Calculated properties

[r²SCAN] IrFe3Sc2 (R-3m, rhombohedral): theoretical density = 8.15 g/cm^3, signed distance to the hull of all other phases (positive above) = -20 meV per atom, cohesion energy = 5.34 eV/atom, Fermi-level density of states = 0.38 per eV per atom
[HSE] Ti2Tb2O5S2 (I4/mmm, tetragonal): theoretical density = 5.70 g/cm^3, signed distance to the hull of all other phases (positive above) = -45 meV per atom
[r²SCAN] HfSc (P-6m2, hexagonal): theoretical density = 8.00 g/cm^3, signed distance to the hull of all other phases (positive above) = 39 meV per atom, cohesion energy = 5.16 eV/atom, Fermi-level density of states = 1.12 per eV per atom
[r²SCAN] Sn2Zr5C3 (R-3m, rhombohedral): theoretical density = 7.09 g/cm^3, signed distance to the hull of all other phases (positive above) = -2 meV per atom, cohesion energy = 6.71 eV/atom, Fermi-level density of states = 0.27 per eV per atom
[r²SCAN] HfAg2Te3 (C2/m, monoclinic): theoretical density = 7.59 g/cm^3, signed distance to the hull of all other phases (positive above) = 20 meV per atom, cohesion energy = 3.68 eV/atom
[r²SCAN] Al2Zn2S5 (C2, monoclinic): theoretical density = 3.07 g/cm^3, signed distance to the hull of all other phases (positive above) = 24 meV per atom, cohesion energy = 3.89 eV/atom
[r²SCAN] Pd2InGa (P63/mmc): theoretical density = 9.62 g/cm^3, signed distance to the hull of all other phases (positive above) = 10 meV per atom, cohesion energy = 3.96 eV/atom, Fermi-level density of states = 0.25 per eV per atom
[r²SCAN+D4] GeSb2Te4 (GST-124) (R3m, rhombohedral): theoretical density = 6.22 g/cm^3, signed distance to the hull of all other phases (positive above) = 16 meV per atom; vs lab value: GeSb2Te4 (stable, layered, R-3m): density = 6.467 g/cm³ (calculated from lattice parameters)
[r²SCAN+rVV10] TlAsO4 (thallic arsenate) (I41/a, tetragonal): theoretical density = 8.17 g/cm^3, signed distance to the hull of all other phases (positive above) = -37 meV per atom, cohesion energy = 3.96 eV/atom
[r²SCAN] Ga2BaB2O7 (Cmcm, orthorhombic): theoretical density = 4.59 g/cm^3, signed distance to the hull of all other phases (positive above) = -7 meV per atom, cohesion energy = 5.90 eV/atom
[r²SCAN] Sc2GeO5 (C2/c, monoclinic): theoretical density = 3.97 g/cm^3, signed distance to the hull of all other phases (positive above) = -7 meV per atom, cohesion energy = 6.39 eV/atom
[r²SCAN] Bi2Fe (I4/mcm, tetragonal): theoretical density = 11.04 g/cm^3, signed distance to the hull of all other phases (positive above) = 361 meV per atom, cohesion energy = 2.71 eV/atom, Fermi-level density of states = 0.66 per eV per atom